{"formula": "sodium lithium rhenium chloride (NaLiReCl6)", "sg": "P-31c, #163", "xc": "r²SCAN", "absolute local spin moment on Re including SOC [μB]": 1.79}